Within PBEsol+SOC, CoPd2CuO [P4/mmm] (remark: doubtful: the cell and its end members may not have kept one structure) is found to have a mixing energy relative to Pd3CuO and Co3CuO in the Pm-3m structure of -18.70 meV atom⁻¹.